First-principles data

[RPBE//r2SCAN+rVV10] surface-fluorinated monoclinic HfO2(-111) (F coverage: 18.3 atoms/nm²), ligand transfer F* + SiHCl(CH3)2 → H* + SiFCl(CH3)2, which hands H to a top Hf atom (originally bonded to 5 F and 3 O), lateral cell area of 1.31 nm² (remark: r2SCAN+rVV10 missed its lab check on barriers; the product has a lower form; the starting site has a lower form; the surface is metastable, as it has a lower form): overall activation energy with desorption included, taken as the largest climb from any state to a later one = 1.46 eV